Computed values

formula; symmetry; functional; result
CeYCl3; C2/m; HSE; maximum absolute local magnetic moment on Ce (atomic-sphere integration) 1.00 Bohr magnetons
CrCu2Cl6; P-1, triclinic; HSE; "maximum absolute local magnetic moment on Cr (atomic-sphere integration) 2.77 Bohr magnetons; maximum absolute local magnetic moment on Cu (atomic-sphere integration) 0.35 Bohr magnetons"